Computed values

| compound | system | theory | remark | ²H quadrupole coupling C_Q (eQV_zz/h) [MHz] | EFG asymmetry parameter η |
|---|---|---|---|---|---|
| InGaZnO4 in a low-density amorphous state at 4.75 g/cm³ | H atom (neighbours In at 1.80 Å (which has 4 O); nearest O at 2.76 and 2.79 Å) at interstitial H (charge -1; as H on metal; nearest metals In at 1.8 Å, Ga at 3.0 Å, Ga at 3.0 Å, In at 3.0 Å and Zn at 3.1 Å) | LAK on r2SCAN geometries | such values missed their lab check, which had only other elements; a learned potential made the glass; usually not the lowest form at this charge | 0.049 | 0.10 |